Task: estimate the HSE06 result for AlIn₁₅O₂₄ (Aea2).
Answer: calculated energy band gap 2.3 eV

Task: estimate the DD-RSH-CAM result for calcium ferrite-type CaAl2O4 (Pnma).
Answer: calculated energy band gap 8.8 eV

Task: estimate the r²SCAN result for Cu₃LaPb₂O₇ (Pmmm).
Answer: calculated energy band gap 0.0 eV

Task: estimate the HSE06 result for GeTeSe (I2₁2₁2₁).
Answer: calculated energy band gap 1.3 eV